Simulation summary

Task: estimate the r²SCAN result for orthorhombic TaSiC<sub>2</sub> (Pmm2) (cell parameters taken from GeSiC<sub>2</sub>).
Answer: mean distance to the nearest neighbour 1.791 Å and mean distance from the Ta site to its 2 nearest neighbours 2.121 Å

Q: What does SevenNet-0+D3(BJ) (machine-learned potential) give for monoclinic AsSeF (P2<sub>1</sub>)?
A: The volume is 20.2 Å³/atom.

Q: What does LDA give for orthorhombic CaPtO<sub>3</sub> (Cmcm) ([100]–[010] shear strain: +1.5%)?
A: The calculated band gap is 1.01 eV.

Task: estimate the BEEF-vdW result for cubic MoCl<sub>3</sub> (molybdenum trichloride) (Pm-3m) (remark: doubtful: a missing or small moment may come from starting with too little spin, or none).
Answer: density of states within about 0.2 eV of the Fermi level 1.383 states/eV per atom and mean Fermi velocity 3.272 10⁵ m/s

Q: What does v2-sregTM give for orthorhombic La<sub>4</sub>In<sub>5</sub>Se<sub>13</sub> (Pbam)?
A: The density of states within about 0.4 eV of the Fermi level is 0.159 states/eV per atom.

Q: What does vdW-DF-C09 give for rhombohedral MnPb<sub>3</sub>O<sub>8</sub> (R-3m)?
A: The largest spin moment on one atom is 2.660 μB.

Q: What does HSE06 give for Cs2NiRhS4 (P2/c) (-3% uniaxial strain along [010])?
A: The largest spin moment on one atom is 1.241 μB, the energy relative to the unstrained cell is 6.953 meV/atom and the uniaxial stress, positive in tension is -3.345 GPa.

Task: estimate the AM05 result for monoclinic Y<sub>2</sub>CoMnCSi<sub>2</sub> (Cm) (uniaxial strain ε = -3% along [001]).
Answer: density of states within about 0.2 eV of the Fermi level 0.401 states/eV per atom

Q: What does optB88-vdW give for rhombohedral AgNCO (R3m)?
A: The calculated band gap is 1.81 eV.

Task: estimate the AM05 result for orthorhombic Ca<sub>4</sub>RhGa<sub>3</sub> (Pmm2) (remark: doubtful: it includes the strain energy of another functional's geometry).
Answer: energy of formation -0.47 eV/atom

Q: What does PBEsol give for tetragonal MgLuAg<sub>2</sub> (P4/mmm)?
A: The elastic Debye temperature is 229.0 K.

Q: What does PBEsol give for Hf2TaVSi4 (Pmm2)?
A: The energy of formation is -0.39 eV/atom.

Q: What does HSE06 give for rhombohedral Sc<sub>3</sub>FeS<sub>6</sub> (R-3) (remark: doubtful: the run may have ended in a false, metastable or unconverged electronic or spin state)?
A: The calculated band gap is 0.00 eV.

Q: What does r2SCAN+D3(BJ) give for hexagonal zinc telluride (P6<sub>3</sub>mc) (wurtzite input cell) (remark: doubtful: it includes the strain energy of another functional's geometry)?
A: The energy relative to the P63mc (form 1) structure is 3.47 meV/atom.

Q: What does PET-MAD-S 1.6 (machine-learned potential) give for tetragonal Ba<sub>6</sub>MgAu (I4/mmm)?
A: The volume is 49.1 Å³/atom.

Task: estimate the r²SCAN result for tetragonal Sc<sub>2</sub>Rh<sub>4</sub>PbAl (P4/mmm).
Answer: bulk modulus 167 GPa